{"formula": "VIr3", "sg": "Pm-3m", "case": "In substituting for V, 1 in 8", "xc": "HSE06", "substitution energy [eV]": 1.8}
{"formula": "AgInSe2", "sg": "R-3m, no. 166", "case": "As atom occupying an In lattice site (As_In), 1 of 7 replaced", "xc": "HSE06", "remark": "doubtful: it includes the strain energy of another functional's geometry", "substitution energy [eV]": 1.2}
{"formula": "La2Ni3P4", "sg": "P-4m2, no. 115", "case": "Mn atom occupying a Ni lattice site (Mn_Ni) (site 3 of 3), 1 of 12 replaced", "xc": "PBEsol", "substitution energy [eV]": 1.1}
{"formula": "Hf4ZrN4", "sg": "I4/m", "case": "Na substituting for Hf, 1 in 16", "xc": "PET-MAD-S 1.6 (machine-learned potential)", "substitution energy [eV]": 2.0}